Calculations on SnSi6CGe6 in R3m, rhombohedral with MACE-MPA-0 (machine-learned potential) yield an elastic constant C44 of 28.31 GPa, a Poisson's ratio (Hill average) of 0.299, a Vickers hardness (empirical estimate) of 5.194 GPa, a longitudinal speed of sound in a polycrystal of 5.380 km/s, a transverse speed of sound in a polycrystal of 2.881 km/s and an elastic Debye temperature of 347.0 K.
Calculations on AuCa2O2Cl in R-3m, rhombohedral (-1% biaxial strain parallel to (0001)) with MS0 (remark: doubtful) yield a hole mass (harmonic mean over directions) of 1.471 m_e.
With GGA-PBEsol, we obtain for FeCo3 in Pmmn a volume of 10.3 Å³/atom.
Calculations on Ni5Ir in C2/m, monoclinic (-1.6% [001] uniaxial strain) with GGA-PBEsol yield a density of states within about 0.2 eV of the Fermi level of 1.763 states/eV per atom, a spin polarisation near the Fermi level of -29.37 %, a largest spin moment on one atom of 0.535 μB, an energy relative to the unstrained cell of 2.909 meV/atom and a uniaxial stress, positive in tension of -5.259 GPa.